First-principles data

We ran r2SCAN+rVV10 on Ni3In2Pb5 in I4/mmm (no spin) and found that its heat of formation is 0.09 eV/atom.
We ran r2SCAN+rVV10 on Au(NO3)3 in Fmm2 (NSP calculation) and found that its heat of formation is -0.19 eV/atom.
When CaPbCdSnTe4 in Pmmm is calculated with r2SCAN+rVV10, the heat of formation is -0.75 eV/atom.
We ran r2SCAN+rVV10 on BiScO2 in Pmmn and found that its heat of formation is -2.54 eV/atom.
We ran r2SCAN on ScCo2Pt in P4mm and found that its heat of formation is -0.60 eV/atom.
We ran r2SCAN on CsRbZnSn in Ama2 and found that its heat of formation is -0.24 eV/atom.
We ran r2SCAN on Ru2WO6 in P-42_1m (NSP calculation) and found that its heat of formation is -1.57 eV/atom.
We ran r2SCAN on LaScHfO5 in P21/c and found that its heat of formation is -3.74 eV/atom.
We ran r2SCAN+rVV10 on ScSiBi4 in C2/m and found that its heat of formation is -0.23 eV/atom.
When BaAg4O3 in P1 is calculated with r2SCAN, the heat of formation is -0.85 eV/atom.
When Ge2O(BO3)2 in C2 is calculated with r2SCAN, the heat of formation is -2.08 eV/atom.
When Au2ScRuO6 in P2/m is calculated with r2SCAN, the heat of formation is -1.32 eV/atom.
When GeTeSe4 in R-3m is calculated with r2SCAN+rVV10, the heat of formation is -0.02 eV/atom.
When CrHfTiO7 in C2 is calculated with r2SCAN+rVV10, the heat of formation is -2.77 eV/atom.
We ran r2SCAN on Na4YTi3Se8 in R-3m and found that its heat of formation is -1.52 eV/atom.
We ran r2SCAN on ZnHf2O5 in P21/c and found that its heat of formation is -3.18 eV/atom.
When V3BC2 in Cmcm is calculated with r2SCAN, the heat of formation is -0.67 eV/atom.
When In2Ge3N4 in C2/m is calculated with r2SCAN, the heat of formation is -0.10 eV/atom.
We ran r2SCAN on TiRu2 in P21/m and found that its heat of formation is -0.53 eV/atom.
We ran r2SCAN+U on CsCr2OsO6 in P312 and found that its heat of formation is -1.93 eV/atom.
We ran r2SCAN on PtSi3 in Im-3 and found that its heat of formation is -0.14 eV/atom.
We ran r2SCAN on Li5N in P6/mmm and found that its heat of formation is -0.22 eV/atom.
When SrScO in P2/c is calculated with r2SCAN, the heat of formation is -2.10 eV/atom.
We ran HSE06 on Fe2GeO5 in P42/mbc and found that its heat of formation is -1.66 eV/atom.
We ran r2SCAN+U on NaCu3Os4O12 in Im-3 and found that its heat of formation is -1.12 eV/atom.
We ran r2SCAN on Rb3AsTeS3 in Pnma and found that its heat of formation is -0.94 eV/atom.
We ran r2SCAN on Be3B2C in Pnma and found that its heat of formation is -0.06 eV/atom.
When Co3MoN4 in P-43m is calculated with PBEsol, the heat of formation is -0.14 eV/atom.
When Ge2MoS7 in Pc is calculated with r2SCAN+rVV10, the heat of formation is -0.50 eV/atom.
We ran r2SCAN+rVV10 on Co2NiP in I-4 and found that its heat of formation is -0.32 eV/atom.
When GaAlN2 in Pmc2_1 is calculated with r2SCANh, the heat of formation is -1.16 eV/atom.
We ran r2SCAN+rVV10 on Ag2TeO2 in P2_1 and found that its heat of formation is -0.48 eV/atom.